First-principles data

Crystal, Space group, Case, Functional, Remark, Result
HCOOH* dissociating to CHOH* + O* on Ru(10-15) at 2.4 Me-amd/nm², -, "1.69 nm² cell, Me-amd: N,N'-dimethylacetamidinate", harmonic transition-state theory on RPBE//rev-vdW-DF2, any barrier to entering the layer is left out, "log10 of the probability of reaction per impinging gas molecule at 300 °C, provided the layer does not block it -17.3"
monoclinic HfO2, P21/c, "Al on Hf's site next to In on Hf's site, charge -1, spin 1/2, about C1 symmetry, nucleus: Al with 6 O at 1.84 to 2.18 Å, part of the defect, 1.87 Å from the atom with the most spin", PBEsol on HSE06 geometries, this charge is never the stable one; the isotropic part lacks core polarization, isotropic component of the aluminum-27 hyperfine interaction -12.7 MHz; ²⁷Al anisotropic hyperfine constant b (A∥ = a + 2b) 0.85 MHz